Computed values

NaY6Bi2MgTe6 (P3m1) | r2SCAN+rVV10 (remark: with spin-orbit coupling) | formation energy ΔE<sub>cp</sub> relative to the most competing phases: 31 meV per atom
GeSb<sub>4</sub>Te<sub>6</sub>I<sub>2</sub> (C222<sub>1</sub>) | DFT-r2SCAN | volume: 36 A^3/atom
Be2Ni3O8 (R-3m) | r2SCAN+U+rVV10 | total magnetic moment per atom: 0.0 μB per atom
Nb<sub>12</sub>SnGe<sub>3</sub> (P-1) | DFT-r2SCAN | compression modulus: 178 GPa
Cs2SnI2Cl4 (I4/mmm) | HSEsol | ion-clamped dielectric constant: 3.20 | frequency of the softest optical mode at the Brillouin-zone center: 14 cm-1 | highest Γ-point phonon frequency including LO–TO splitting: 313 cm-1
CuAu<sub>3</sub>Ga<sub>3</sub>AlTe<sub>8</sub> (P-4), temperature: 600, bands: hse06, carriers: holes, doping: 19 | perturbation theory (r2SCAN) | optical dielectric constant (AMSET input): 13.2
thallium gallium ditelluride (TlGaTe<sub>2</sub>) (I4/mcm), (1 0 0) surface plane | DFT-r2SCAN | surface energy σ: 0.2 J/m^2
Ti5GeN4 (P63/mmc) | DFT-r2SCAN | mass density: 5.68 g/cm³ | formation energy ΔE<sub>cp</sub> relative to the most competing phases: 13 meV per atom | cohesive energy per atom: 6.33 eV per atom | D(E<sub>F</sub>): 0.45 per eV per atom
Li<sub>5</sub>HfTa<sub>6</sub>O<sub>12</sub>F<sub>3</sub> (P-6c2) | DFT-r2SCAN | mass density: 8.62 g/cm³ | formation energy ΔE<sub>cp</sub> relative to the most competing phases: 167 meV per atom | cohesive energy per atom: 6.37 eV per atom
Sc2O3 (Amm2) | DD-r2SCANH | lowest direct band-to-band transition energy minus band gap in DD-r2SCANH: 0.00 eV
Ge<sub>2</sub>SeS (R3m) | DFT-HSE06 | E<sub>f</sub>: -0.2 eV per atom
Pt<sub>2</sub>Ga<sub>3</sub> (P-3m1) | DFT-r2SCAN | E<sub>f</sub>: -0.6 eV per atom
Tl<sub>2</sub>Ta<sub>3</sub>NbO<sub>11</sub> (C2/c), gap: G0W0, wavelength: 532, pitch: 239, height: 266 | Meep, on r2SCAN with the gap of G₀W₀@r2SCAN | efficiency of one zone of a flat lens at a wavelength of 532 nm: 59 %
CdGa<sub>2</sub>GeAs<sub>4</sub> (P222<sub>1</sub>) | r2SCAN+rVV10 | volume: 24 A^3/atom
Mg<sub>2</sub>W<sub>3</sub>O<sub>8</sub> (P6<sub>3</sub>mc) | DFT-HSE06 | calculated energy gap: 3.0 eV
Zr3Se4 (Cmmm), (010) surface | DFT-r2SCAN (remark: perhaps lowered by a distortion) | surface energy σ: 0.5 J/m^2
bismuth trioxide (Bi<sub>2</sub>O<sub>3</sub>) (Pnma) | r2SCANh, of the electrons alone, at long wavelengths | optical birefringence: 0.396 | refr. index: 2.331; vs observed: Bi2O3 (monoclinic, P21/c): refractive index = 2.45 (at 589 nm, only one index listed)
magnesium indium selenide (MgIn<sub>2</sub>Se<sub>4</sub>) (R-3m) | DFT-HSE06 | calculated E<sub>g</sub>^dir: 1.29 eV
BaLa<sub>2</sub>Si<sub>2</sub>S<sub>2</sub> (R-3m), spin-orbit: if heavy | phonons alone in r2SCAN, at 300 K | phonon contribution to the electrical resistivity at 300 K at the r2SCAN level, with any spin-orbit coupling (SOC) correction included: 39.03 μΩ-cm | r2SCAN electron mean free path at 300 K, including any spin-orbit correction: 7.9 nm
Cu<sub>3</sub>In<sub>7</sub> (Im-3m) | DFT-r2SCAN | E<sub>f</sub>: 0.0 eV per atom
Ca<sub>7</sub>YPd<sub>8</sub> (Pmm2) | DFT-r2SCAN | ρ(300 K) for 8 nm × 8 nm wire (r2SCAN, SOC-corrected where applicable): 22.4 μΩ-cm | Drude relaxation time at 300 K: 47.1 fs | ρ<sub>ph</sub>(77 K) from Ziman's formula (r2SCAN, with any SOC correction): 1.89 μΩ-cm | plasma energy ħω_p (r2SCAN): 3.35 eV | relative increase in electron-phonon resistivity with temperature at 300 K in r²SCAN (spin-orbit correction included, if any): 0.346 % per K | resistivity anisotropy ρ<sub>max</sub>/ρ<sub>min</sub> (r2SCAN, with any spin-orbit correction): 2.29
HgSb<sub>2</sub>S<sub>4</sub> (C2/m) | r2SCAN+D4 | mass density: 5.39 g/cm³ | formation energy ΔE<sub>cp</sub> relative to the most competing phases: 1 meV per atom
SmAcBe2O5 (Cc) | DFT-r2SCAN | mass density: 7.62 g/cm³ | formation energy ΔE<sub>cp</sub> relative to the most competing phases: 34 meV per atom
TiSiTe (P4/nmm) | optB86b-vdW | total magnetic moment per atom: 0.0 μB per atom